Simulation summary

Compound & Method & Remark & Energy of the substitutional Cu above the most stable state of Cu there [eV] & Energy of the pair of substitutional Cu and a vacancy on Al sites above the most stable state of Cu there [eV] & Energy of the Cu interstitial or interstitialcy above the most stable state of Cu there [eV] \\
\hline
Cu diffusion along the Σ7(321)[$\bar{1}$11] STGB in fcc Al & DFT (PBEsol) & the same calculation in r2SCAN missed its lab check & 0.00 & 0.32 & 0.08 \\